Simulation summary

| compound | case | theory | result |
|---|---|---|---|
| aqueous species SiF₃–Ge(SiH₃)₃ | initial state, bond at the dash not yet attacked | B3LYP-D4/C-PCM | d(Si–Ge) for the bond to the leaving group 2.363 Å |
| first transition state in the aqueous cleavage of the Si-Ge bond of Si(OH)2-Ge on an edge of a ten-atom cage cut from silicon and capped with H, as on a (100) face, with Si elsewhere (a cluster model of SiGe) by HF | 3 further explicit waters, etchant at 1 mol/L, associative path; at this point: Si-F forms and H transfer | B3LYP-D4/C-PCM | d(Si–Ge) for the bond to the leaving group 2.450 Å; unsigned wavenumber of the imaginary mode 181 cm-1; silicon–fluorine separation along the forming bond 2.207 Å; entering group–reaction centre–leaving group angle 174 degrees |